[r2SCAN+rVV10] fcc Pd(110)/hexagonal ZrB₂(101̄1): work per unit area to separate the interface into two free surfaces = 4.04 J/m2, shortest film–substrate distance = 2.16 Å, Φ(Pd) − Φ(ZrB₂) = 0.735 eV
[r2SCAN+rVV10] monoclinic V₂O₅(001)/cubic SnF₃(111): work per unit area to separate the interface into two free surfaces = 0.137 J/m2, shortest film–substrate distance = 2.66 Å, interface dipole (ID) = 0.167 eV
[r2SCAN+rVV10 with HSE06 band edges] bcc W(100) on a rhombohedral BaGeF₆(101̄0) substrate (remark: this method failed a lab check: a barrier's change between two metals on one substrate): Ec − EF at the interface = 1.25 eV, EF − Ev at the interface = 7.30 eV
[r2SCAN+rVV10] bcc Mo(110)/δ-Ni₂Si(100): work per unit area to separate the interface into two free surfaces = 4.56 J/m2, shortest film–substrate distance = 2.35 Å, Φ(Mo) − Φ(Ni₂Si) = 0.111 eV
[r2SCAN+rVV10] Hf-terminated orthorhombic perovskite-type SrHfO₃(010) covered by Pt(111) (remark: this method failed a lab check: a work of adhesion's change between two substrates): reversible work per unit area to separate the interface into two free surfaces = 1.46 J/m2, adhesion work (no more than twice the surface energy of the metal) = 1.46 J/m2, contact angle = 108 deg
[r2SCAN+rVV10] fcc Pb(110)/orthorhombic Ca₂Ge(100), lattice match 2: shortest film–substrate distance = 3.02 Å, interface dipole (ID) = 1.74 eV
[DFT-PBEsol] La₂ZrO₅ [Pnma, No. 62]: volume = 16 Å3/atom
[DFT-r2SCAN] a-SiO₂/(Y,Zr)Ox/a-HfO₂ (Y:Zr = 75:25 in the interlayer) (remark: a learned potential made the glass): ΔVth = -0.306 V, additional thickness = 2.59 Å, (E − E_crystalline oxide) per cation = 0.037 eV
[r2SCAN+rVV10 with HSE06 band edges] Fd-3m C(111) on P63/mmc BN(0001), fit 2: hole barrier from C into BN = -0.429 eV, electron barrier from BN into C = -0.641 eV
[DFT-r2SCAN] Au₃Ba/a-ZrO₂ (remark: a learned potential made the glass; this method failed a lab check: effective work function on HfO₂): effective gate work function φm,eff = 3.61 eV
[r2SCAN+rVV10] P4mm BaTiO3(100) on P63mc ZnS(10-10) [4H polytype]: work per unit area to separate the interface into two free surfaces = 0.889 J/m2, shortest film–substrate distance = 1.89 Å, interface dipole (ID) = -2.62 eV
[r2SCAN with HSE06 band edges] Yb contact on BP(110) (remark: this method failed a lab check: a barrier's change between two contacts on one III–V crystal; this method failed a lab check: a barrier's change between two nitrides or other such compounds on Si or Ge): Ec − EF at the interface = 1.28 eV, EF − Ev at the interface = 0.671 eV